Simulation summary

According to DFT-HSE06, an N vacancy with added F near the interface of Si3N4 on the polar faces of GaN (3.4 Å into the amorphous Si3N4 from interface 1, the Ga face, (0001), of GaN against Si3N4) (remark: one site in one model; this method missed its lab check) has a transition level above valence band of GaN (+2/0) of 2.06 eV.

According to r²SCAN-D4//ωB97X-D3(BJ), the precursor complex in the gas-phase ligand metathesis of GaHF2 with AlH3 giving GaH2F and AlH2F (calculated as a singlet) (remark: not checked against measurements) has an enthalpy at 298 K relative to the separated reactants of -95.5 kJ/mol.

At the r²SCAN ΔSCF level, tin at the hafnium position complexed with scandium at the hafnium position in baddeleyite-type hafnium oxide (charge -1, atom: O with 1 Sn at 2.08 Å, 2 Hf at 2.16 to 2.21 Å and 1 Sc at 2.33 Å, 2.1 Å from the defect) (remark: such values missed their lab check) shows a core-level O 1s binding-energy shift (relative to the same site in the perfect crystal) of -0.24 eV, a core-level O 1s binding-energy shift (relative to the mean over O's sites in the perfect crystal) of 0.00 eV, an initial-state part of the O 1s shift (relative to the same site in the perfect crystal) of -0.12 eV and a final-state (screening) part of the O 1s shift (relative to the same site in the perfect crystal) of -0.12 eV.

At the ωB97M-V/SMD//B3LYP-D4 level, the first transition state in the aqueous oxidation of the Si-Ge bond of Si(OH)3-Ge(SiH3)3 (a cluster model of SiGe) by H2O2 (3 further explicit waters, etchant at 1 mol/L, multistep oxidation; at this point: Si-O forms and H transfer) shows a Si-Ge Wiberg bond order (bond to the leaving group) of 0.81, an intrinsic atomic orbital charge on the central Si of 1.58 e, an intrinsic atomic orbital charge on the leaving Ge of -0.39 e and a Si-O Wiberg bond order (forming bond) of 0.35.

According to DFT-HSE06, a missing oxygen atom near the interface of o-Hf0.5Zr0.5O2(100) on a-Al2O3 (0.1 Å into the orthorhombic Hf0.5Zr0.5O2 from interface 2, at a site bonded to 1 Al + 1 Hf + 1 Zr, Fermi level at the VBM of orthorhombic Hf0.5Zr0.5O2, against O2 molecules) (remark: one site in one model; not checked against measurements) has a formation energy (charge +2) of -2.25 eV, a formation energy (charge +1) of 2.38 eV and a formation energy (charge 0) of 6.34 eV.

According to PW6B95-D3(BJ)//ωB97X-D3(BJ), the gas-phase protolysis W(CH3O)Br4 + CH3OH → W(CH3O)2Br3 + HBr (remark: the same calculation in ωB97M-V missed its lab check on transition metals' reaction enthalpies; strong spin-orbit coupling is left out) has a reaction enthalpy at 298 K of -24.5 kJ/mol.

At the RPBE//rev-vdW-DF2 level, decomposition of adsorbed CH2CN to adsorbed CH2 and adsorbed CN on Hf/N-terminated HfN(100) shows an activation barrier from the adsorbed reactant of 1.64 eV.

At the level of a collision-limit estimate on PBE0-D3(BJ), the gas-phase reaction W(CO)5(NMe3) → W(CO)4(NMe3) + CO (remark: not checked against measurements) shows a log10 of an upper bound on the high-pressure rate constant in s⁻¹ (200 °C) of -1.5, a log10 of an upper bound on the high-pressure rate constant in s⁻¹ (300 °C) of 2.0 and a log10 of an upper bound on the high-pressure rate constant in s⁻¹ (400 °C) of 4.4.

According to HSE06 + one-dimensional multiphonon theory, phosphorus at the silicon position complexed with phosphorus at the silicon position in beta-silicon nitride (net spin moment: 1 μB for charge -1, 0 μB for charge -2) (remark: it has rearranged away from the named sites; one charge is never the lowest (negative U); such values missed their lab check badly, and real capture can be far faster) has a direct multiphonon capture cross-section at 300 K (electron capture at charge -1) of 6.8e-19 cm², a direct multiphonon capture cross-section at 150 K (electron capture at charge -1) of 1e-19 cm², a direct multiphonon capture cross-section at 450 K (electron capture at charge -1) of 1.5e-18 cm², a direct multiphonon capture coefficient at 300 K (electron capture at charge -1) of 9.3e-12 cm³/s and an activation energy of the capture cross-section near 300 K (electron capture at charge -1) of 0.06 eV.

According to DFT-r2SCAN, barium at the aluminum position in Al7BN8 (space group Cm, No. 8) (chemically ordered alloy, 4b site, 4 N neighbors, mean bond length 1.90 Å) (remark: a lower state may be missing; the spin is unsure) has a unpaired electrons (charge +3) of 2, a unpaired electrons (charge 0) of 1, a unpaired electrons (charge -1) of 0.0 and a local moment on the Ba atom (charge +3, in its PAW sphere) of 0.01 μB.

At the PBEsol on HSE06 geometries level, scandium at the tin position in rutile tin dioxide (charge 0, spin 1/2, about Cs symmetry, nucleus: Sn with 6 O at 2.06 to 2.08 Å, 4.8 Å from the atom with the most spin, mean of 2 alike) shows a net spin on the atom (in its Voronoi cell) of -0.001 electrons.

According to ωB97M-V/SMD//B3LYP-D4, water-induced rupture of the Ge–Ge bond in the model germanium cluster GeH2(OH)-GeH3 with the aid of NH3 in aqueous medium (associative attack at 1 molar etchant, with 3 more water molecules included explicitly) (remark: this method missed its lab check) has an electronic energy of the reactant complex relative to the separated reactants of -32.5 kJ/mol, an electronic energy of the first transition state relative to the separated reactants (Ge-O forms and H transfer) of 3.0 kJ/mol, an electronic energy of the first intermediate relative to the separated reactants (adduct) of -1.9 kJ/mol, an electronic energy of the second transition state relative to the separated reactants (Ge-Ge breaks) of 39.1 kJ/mol, an electronic energy of the second intermediate relative to the separated reactants (with the bond broken and a new group on the center) of 27.6 kJ/mol and an electronic energy of the third transition state relative to the separated reactants (H transfer) of 66.1 kJ/mol.

At the RPBE on rescaled rev-vdW-DF2 geometries level, Hf substituting for one N atom 4.8 Å below the N-terminated (10-11) surface of TaN in the ε phase (hafnium relaxes away from the ideal site) (remark: the same calculation in rev-vdW-DF2 missed its lab check on pure metals; metastable, as a structure with a displaced host atom lies over 1 eV lower) shows a substitution energy (Hf taken from solid Hf, N returned to gaseous NH3 minus 3/2 H2) of 10.12 eV.

At the LAK on r²SCAN geometries level, an O atom (bonded to 1 Ga and 3 Zn; 3.56 Å from the defect) at an O vacancy (charge 0; the missing O was bonded to 1 Ga and 3 Zn; nearest metals Ga at 1.4 Å, Zn at 1.7 Å, Zn at 2.0 Å, Zn at 2.3 Å and Zn at 3.4 Å) in amorphous gallium zinc oxide with an atomic Ga:Zn ratio of 1:5 (remark: such values missed their lab check; a learned potential made the glass) shows a quadrupole coupling C_Q of ¹⁷O of 2.78 MHz.

According to HSE06+D3(BJ), an intact Al–O bond near the interface of non-crystalline Al2O3 on a monolayer of WSe2 (1.8 Å into the amorphous Al2O3 from interface 1, total charge 0, reaction: among the atoms of Al-O + HF, a step that breaks Al-O and O-H and forms Al-F and O-H) (remark: one path at one site in one model; an end point may not be fully relaxed; may include a change elsewhere in the stack; not checked against measurements) has a reaction energy (final less initial state) of 0.67 eV.

At the DFT-r2SCAN level, amorphous ZrO2 with one added Ir atom (q = 0, average of the lowest-energy sites of the cells) (remark: this method missed its lab check; a learned potential made the glass) shows a distance from Ir to its nearest atom of 1.98 Å.